When a single Ir adatom at an A step (with a square microfacet) of Cu(111) is calculated with DFT (PBEsol) (remark: the same calculation in r2SCAN+rVV10 missed its lab check on barriers; the adatom is metastable, as it's lower once it enters or rearranges the surface), the E_a for hopping on the upper terrace is 0.149 eV, the diffusion barrier for hopping along the lower step edge is 0.626 eV, the E_hop for descent over the step (from the upper edge) is 1.461 eV, the Ehrlich–Schwöbel barrier via hopping (saddle-point energy at the step minus that on the terrace) is 1.107 eV, the exchange barrier for interlayer transport down the step, measured from the upper-edge site is 0.024 eV and the Ehrlich-Schwoebel (ES) barrier, exchange mechanism, as descent saddle minus terrace saddle is -0.330 eV.